Calculated properties

We ran DD-PBE0 on HSE06 geometries on Pt on Zr's site in monoclinic ZrO2 (P21/c) (charge +1, spin 1/2, about C1 symmetry, nucleus: Pt with 6 O at 1.93 to 2.10 Å, part of the defect, 1.93 Å from the atom with the most spin) (remark: transition-metal guests' couplings missed their lab check; the orbital term is left out, and may be large) and found that its axial ¹⁹⁵Pt hyperfine coupling b (A∥ = a + 2b) is -137 MHz.